trigonal PtB (P-3m1, No. 164) by LAK => mean density of states in a window of roughly ±0.2 eV centred on E_F 0.085 states/eV per atom